First-principles data

When the reaction [CH3O3S]* + HfCl4 → Cl* + [CH3O3S]HfCl3* at a full inhibitor layer of methanesulfonic acid (bound by MeSO3H → CH3SO3* + ½ H2; 5.7 per nm²), less one molecule per cell, on clean Ru(0001) (1.57 nm² cell) is calculated with optB88-vdW//r2SCAN+rVV10 (remark: not checked against measurements; the top may be a constrained point on the way into the layer), the transition-state energy relative to the separated reactants is -0.55 eV. We ran rev-vdW-DF2 on r2SCAN+rVV10 geometries on the reaction Si-Si + H2 → Si-H + H-Si of one molecule with one Si-Si bond in hydrogenated amorphous silicon carbide (SiC:H) with 42% H (modelled as Si40C44H60) (at one 2.41 Å bond picked as typical, with the attacked Si bonded to 3 C and 1 Si, and the leaving Si to 3 C and 1 Si at angles of 100°, 104° and 118° to the bond) (remark: barely checked against measurements; the glass is a bond-switching model; other bonds change too; probably about 0.2 eV too low, to judge by coupled cluster on molecules; the highest of 4 saddles; the search may have missed a lower form) and found that its relative TS energy ΔETS (w.r.t. the gas-phase reactant and guest-free glass) is 3.92 eV.